Simulation summary

Compound	System	Functional	Remark	Result
gaseous TiF4(C2H4)	-	PBE0-D3(BJ)	-	shortest Ti-F distance (centre to ligand) 1.740 Å; longest Ti-F distance (centre to ligand) 1.750 Å; Ti-C distance (centre to ligand) 3.162 Å; intrinsic atomic orbital charge on the central Ti 1.78 e; Bader charge on the central Ti 2.48 e
gaseous TiF3(NH3)⁻	singlet, in loosely held pieces, anion of: amminetrifluorotitanium	ωB97X-D3(BJ)	a ground state's spin is unsure	shortest Ti-F distance 1.850 Å; Ti-N distance 3.670 Å
gaseous TiF4(NHMe2)⁻	doublet, anion of: (dimethylamine)tetrafluorotitanium	ωB97X-D3(BJ)	-	shortest Ti-F distance (center to ligand) 1.884 Å; longest Ti-F distance (center to ligand) 1.898 Å; Ti-N distance 2.356 Å; smallest F-Ti-F angle 95 degrees; largest F-Ti-F angle 125 degrees; smallest F-Ti-N angle 80 degrees
gaseous TiF4(C2H4)⁻	doublet, in loosely held pieces, anion of: (ethylene)tetrafluorotitanium	ωB97X-D3(BJ)	-	shortest Ti-F distance 1.860 Å; shortest Ti-C distance 4.146 Å
gaseous TiF4(OMe2)⁻	doublet, anion of: (dimethyl ether)tetrafluorotitanium	ωB97X-D3(BJ)	-	shortest Ti-F distance (center to ligand) 1.874 Å; longest Ti-F distance (center to ligand) 1.903 Å; Ti-O distance 2.466 Å; smallest F-Ti-F angle 98 degrees; largest F-Ti-F angle 133 degrees; smallest F-Ti-O angle 78 degrees
gaseous TiF4(thf)	name: tetrafluoro(tetrahydrofuran)titanium	ωB97X-D3(BJ)	-	shortest Ti-F distance (center to ligand) 1.759 Å; longest Ti-F distance (center to ligand) 1.770 Å; Ti-O distance 2.219 Å; smallest F-Ti-F angle 98 degrees; largest F-Ti-F angle 121 degrees; smallest F-Ti-O angle 81 degrees